DFT results

We ran DD-PBE0 on HSE06 geometries on Ge on Si's site next to N on Si's site in diamond cubic Si [Fd-3m] (charge 0, spin 1/2, about C3v symmetry, nucleus: Si with 3 Si at 2.34 to 2.35 Å and 1 Ge at 2.37 Å, 2.37 Å from the atom with the most spin, mean of 3 alike) (remark: sensitive to the k-mesh) and found that its Voronoi spin population of the atom is 0.037 electrons.

When the (Si_Hf + O_i) complex in baddeleyite-type hafnium oxide (charge +1, spin 1/2, about C1 symmetry, nucleus: Si with 6 O at 1.72 to 1.88 Å, part of the defect, 1.83 Å from the atom with the most spin) is calculated with PBEsol on HSE06 geometries, the Voronoi spin population of the atom is -0.005 electrons.

When Mn_Si in 4H-silicon carbide (4H polytype, charge 0, spin 3/2, on the hexagonal site of Si, about C3v symmetry, nucleus: Mn with 4 C at 1.96 to 2.00 Å, part of the defect and with the most spin) is calculated with r2SCAN on HSE06 geometries (remark: may be spin-contaminated), the Voronoi spin population of the atom is 3.046 electrons.